First-principles data

r2SCAN ΔSCF on r2SCAN+rVV10 geometries predicts that an N atom (bonded to 2 C and Zr; N-C 1.45 Å, N-Zr 2.12 Å) of intact adsorbed Zr(NMe2)4 on clean RuAl(110) (areal coverage of 1.00 per square nanometer) (remark: not checked against measurements; the hole is probably overscreened in this small cell; a charge-transfer final state, so the main line may lie higher) has a core-level N 1s binding-energy shift (relative to N bonded to 2 C and Zr in gaseous Zr(NMe2)4, after adding the adsorbate-free surface's work function) of -0.39 eV and a final-state (screening) part of the N 1s shift (relative to N bonded to 2 C and Zr in gaseous Zr(NMe2)4, after adding the adsorbate-free surface's work function) of -1.62 eV.

HSE06 on r2SCAN geometries predicts that an In atom (with a share of the trapped electrons; neighbours O at 2.05, 2.16 and 2.30 Å; nearest metal In at 2.76 Å; 2.13 Å from the defect) at an O vacancy (charge 0; the missing O was bonded to 2 In and 2 Zn; nearest metals In at 2.1 Å, In at 2.1 Å, Zn at 2.5 Å, Zn at 2.6 Å and Ga at 3.7 Å) in low-density amorphous InGaZnO4 (5.24 g/cm³) (remark: such values missed their lab check, which had only other elements; a learned potential made the glass; includes a lasting rearrangement of the glass) has a quadrupole coupling C_Q of ¹¹⁵In of -389 MHz and a field-gradient asymmetry η of 0.62.

r2SCAN on r2SCAN+rVV10 geometries predicts that an Al atom (in CH3Al; bonded to C, and to 4 Mo of the surface) of the adsorbed product of the step AlMe2* → AlMe* + Me* (earlier: AlMe3 monomer dissociates at its bond to Me) on uncovered (110) face of molybdenum (areal coverage of 0.89 per square nanometer) (remark: the product may have lower forms) has a Bader charge of Al (ground state) of 1.31 e, a Bader charge of Al (with the core hole, counting its charge) of 0.23 e and an adsorbate's gain of Bader electrons with the core hole (which overstates the charge transfer) of 1.91.

RPBE//rev-vdW-DF2 gives tungsten pentachloride (WCl5) [C2/m] (remark: open d shells are described poorly without a U; on a k-mesh that can miss the band edges) a calculated band gap of 0.00 eV.

DFT-r2SCAN gives diffusion of the Si self-interstitial along the coincidence interface of Si-terminated CoSi2(111) with Ru(0001) (commensurate 7:13 supercell, rotated 5.2°, with Ru strained 2%/2%) (remark: this method missed its lab check; an idealized interface; metastable, as the host can rebuild around the defect; the defect's lowest form includes an antisite, and might come apart) a migration barrier (along [-101]) of 1.99 eV, a migration barrier (along [1-21]) of 1.99 eV, a migration barrier in the easiest direction minus the bulk's of -1.04 eV and a migration barrier in the easiest direction minus the bulk's, plus the segregation energy of -2.54 eV.

DFT-r2SCAN gives cleavage on the (110) plane of IrAl [Pm-3m] (remark: this method missed its lab check; leaves out plastic flow and lattice trapping) a Griffith mode-I fracture toughness (lowest over the crack front's directions) of 1.16 MPa m^0.5 and a Griffith mode-I fracture toughness (highest over the crack front's directions) of 1.20 MPa m^0.5.

DFT-r2SCAN predicts that L12 NbRu3 [Pm-3m] (remark: not checked against measurements) has a share of the Fermi surface area (open sheets) of 42 %, a share of the Fermi surface area (closed hole pockets) of 53 % and a share of the Fermi surface area (closed electron pockets) of 6 %.

DFT-r2SCAN gives an O atom (bonded to 3 In and 1 Ga; 2.64 Å from the defect) at an O vacancy holding one H (charge +1; as H on metal; the missing O was bonded to 2 In and 2 Ga; nearest metals Ga at 1.8 Å, Ga at 2.0 Å, In at 2.3 Å, In at 2.4 Å and Ga at 3.4 Å) in non-crystalline In–Ga–Zn oxide with [In]:[Ga]:[Zn] = 4:1:1 (remark: not checked against measurements; a learned potential made the glass; without the cell's charged background, about 0.2 eV higher per unit of positive charge; with the core hole its sign may differ) an initial-state O 1s binding-energy shift (relative to its element's mean in the defect-free film) of 0.67 eV and an initial-state O 1s binding-energy shift (relative to the same atom without the defect) of 0.34 eV.

ωB97M-V/SMD//B3LYP-D4 gives the aqueous oxidation of the Si-Si bond of Si(GeH3)2(OH)-SiH3 (a cluster model of SiGe) by peracetic acid (3 further explicit waters, etchant at 1 mol/L, multistep oxidation) (remark: this method missed its lab check) a gas-phase electronic part of the Gibbs energy barrier at 25 °C of 47.8 kJ/mol, a continuum solvation part of the Gibbs energy barrier at 25 °C of -19.4 kJ/mol, a zero-point part of the Gibbs energy barrier at 25 °C of 3.2 kJ/mol, a thermal enthalpy part of the Gibbs energy barrier at 25 °C of -1.9 kJ/mol and an entropic (-TΔS) part of the Gibbs energy barrier at 25 °C of 61.2 kJ/mol.

DFT-HSE06 predicts that wurtzite AlN with Zn on 4.17% of the cation sites and Zr on 4.17% of the cation sites (stress-free, one quasi-random Al44Zn2Zr2N48 cell, single domain) (remark: not checked against measurements) has an elastic constant C11 of 381 GPa, an elastic constant C12 of 142 GPa, an elastic constant C13 of 115 GPa, an elastic constant C33 of 347 GPa and an elastic constant C44 of 114 GPa.

ωB97M-V/SMD//B3LYP-D4 predicts that the aqueous cleavage of the Si-O bond of Si(OH)2(O⁻)-OSiH3 (a cluster model of SiO2 in an alkali) by OH⁻ (associative pathway, 3 additional explicit waters, etchant concentration 1 mol/L) (remark: this method missed its lab check; continuum solvation is poor at so high a charge) has an electronic energy of the reactant complex relative to the separated reactants of -71.4 kJ/mol, an electronic energy of the first transition state relative to the separated reactants (Si-O forms) of -16.6 kJ/mol, an electronic energy of the intermediate relative to the separated reactants (adduct) of -36.6 kJ/mol, an electronic energy of the second transition state relative to the separated reactants (Si-O breaks) of -27.4 kJ/mol and an electronic energy of the product complex relative to the separated reactants of -84.6 kJ/mol.

r2SCAN+rVV10 gives the reaction Al* + 3 F* + 2 Al(CH3)3(g) → Al vacancy + 3 AlF(CH3)2(g) at a top Al atom (originally bonded to 3 O and 3 F) on (0001) surface of fluorinated α-Al2O3, 15.3 F atoms/nm² (1.37 nm² supercell) (remark: this method missed its lab check on which materials etch) an overall reaction energy per atom removed of 4.32 eV.

r2SCAN with HSE06 band edges gives W on Ga's site in zinc-blende GaP [F-43m] (in the growth that favours it most, with chemical potentials relative to the elements of -0.43 eV for W and -0.64 eV for Ga) (remark: not checked against measurements) a formation energy with Fermi level at valence band top (charge +3) of 2.55 eV, a formation energy with Fermi level at valence band top (charge +2) of 2.01 eV, a formation energy with Fermi level at valence band top (charge +1) of 1.78 eV, a formation energy with Fermi level at valence band top (charge 0) of 2.82 eV, a formation energy with Fermi level at valence band top (charge -1) of 4.27 eV and a formation energy with Fermi level at valence band top (charge -2) of 6.70 eV.

DFT-r2SCAN predicts that a substitutional tungsten impurity at the lead site (WPb) in ordered PbZr0.5Ti0.5O3 [R3m] (3a site, CN = 9 (O), d_avg = 2.77 Å) (remark: the spin is unsure) has a unpaired electrons (charge +4) of 0.0, a unpaired electrons (charge +3) of 1, a unpaired electrons (charge +2) of 2, a unpaired electrons (charge 0) of 0.0, a unpaired electrons (charge -2) of 2 and a unpaired electrons (charge -4) of 0.0.

r2SCAN on r2SCAN+rVV10 geometries gives the reaction Si-O + HF → Si-F + H-O of one molecule with one Si-O bond in amorphous SiO2 structure of typical density obtained via bond-switching moves (for one representative 1.63 Å Si–O bond, attacked Si coordinated by 4 O, leaving O by 2 Si, Si–O–Si angle 130°) (remark: the same calculation in r2SCAN+rVV10 missed its lab check on reaction energies; the glass is a bond-switching model) a reaction energy (from the free gas and the empty glass, negative if favourable) of 0.02 eV.

r2SCAN+rVV10 gives AlMeCl2 adsorbed on amorphous HfO2 with 6.7 OH per nm² (not dissociated, surface concentration 0.84E14 cm-2) (remark: not checked against measurements; partly dissociated, with a bond stretched by over 18%; one small patch, and a learned potential made the glass; counts from the monomer, though the vapour can be largely dimers) an adsorption energy (negative if bound) of -2.74 eV.

DFT-HSE06 gives a titanium-site vacancy (VTi) in tetragonal strontium titanate [I4/mcm] (charge -3, spin 1/2, about C1 symmetry, nucleus: O with 1 Ti at 1.94 Å and 4 Sr at 2.44 to 3.05 Å, with the most spin) (remark: this charge is never the stable one; some of the distortion may be the host's own) a principal ¹⁷O hyperfine value (smallest in size) of 73.7 MHz, a principal ¹⁷O hyperfine value (middle in size) of 74.9 MHz, a principal ¹⁷O hyperfine value (largest in size) of -253 MHz and a core-polarization part of the isotropic ¹⁷O hyperfine coupling of 94.5 MHz.

transition-state theory on rev-vdW-DF2//r2SCAN+rVV10 gives the reaction HfCl4 → HfCl3* + Cl* at a full inhibitor layer of pyrrole (bound by pyrrole → C4H4N* + ½ H2; 4.7 per nm²) on clean (110) facet of W (cell footprint 1.48 nm², gas pressure set to 10 Pa) (remark: not checked against measurements; the product can fall back, so it assumes a further step that takes 1 s; with estimated vibrations) a log10 of the net rate per site in s⁻¹, ignoring competing reactions (150 °C) of -20.4, a log10 of the net rate per site in s⁻¹, ignoring competing reactions (250 °C) of -19.2 and a log10 of the net rate per site in s⁻¹, ignoring competing reactions (350 °C) of -18.3.

optB88-vdW//rev-vdW-DF2 predicts that AlCu3 [Pmmn] has a harmonic enthalpy of formation at 298 K of -0.182 eV/atom.

ωB97M-V/SMD//B3LYP-D4 gives the first transition state in the aqueous cleavage of the Si-Si bond of Si(SiH3)2(OH)-SiH3 (a cluster model of silicon) by HF (3 further explicit waters, etchant at 1 mol/L, associative path; at this point: Si-F forms and 2 H transfers) a Si-Si Wiberg bond order (bond to the leaving group) of 0.88, an intrinsic atomic orbital charge on the central Si of 0.63 e, an intrinsic atomic orbital charge on the leaving Si of 0.26 e and a Si-F Wiberg bond order (forming bond) of 0.20.

DLPNO-CCSD(T)/CBS//B3LYP-D4 plus ωB97M-V/SMD solvation gives the aqueous reaction HF + SiH2(OH)(PH2) → SiH2F(OH) + PH3 (undissociated molecules at 1 mol/L in pure water, no explicit solvent) (remark: checked against only a few measurements; the continuum hydrates HF too weakly) a Gibbs energy of reaction at 25 °C of -119.6 kJ/mol.

RPBE on rev-vdW-DF2 geometries predicts that individual Ru atom on a free-standing 1H-TaS2 monolayer in which O occupies one S site of the upper S plane (remark: the same calculation in r2SCAN+rVV10 missed its lab check) has a binding energy (at its deepest site, against the free atom, positive if bound) of 5.37 eV, an energy relative to the free atom (at the transition state for passing through) of -1.80 eV, an energy relative to an adatom on the pristine sheet (at its deepest site) of -1.28 eV and an energy relative to an adatom on the pristine sheet (at the transition state for passing through) of 2.30 eV.

r2SCAN ΔSCF gives a silicon-site vacancy (VSi) in β-silicon nitride (charge -4, atom: N with 2 Si at 1.58 to 1.59 Å, 1.6 Å from the defect) (remark: such values missed their lab check) a core-level N 1s binding-energy shift (relative to the same site in the perfect crystal) of -4.71 eV, a core-level N 1s binding-energy shift (relative to the mean over N's sites in the perfect crystal) of -5.01 eV, an initial-state part of the N 1s shift (relative to the same site in the perfect crystal) of -4.60 eV and a final-state (screening) part of the N 1s shift (relative to the same site in the perfect crystal) of -0.11 eV.

optB88-vdW//rev-vdW-DF2 predicts that CH3CH2CH2CH3* dissociation to CH3CH2CH2CH2* + H* at the (10-15) surface of ruthenium (remark: the same calculation in rev-vdW-DF2 missed its lab check) has an activation barrier from the adsorbed reactant of 0.54 eV and an energy of the transition state relative to the gas-phase reactant of -0.28 eV.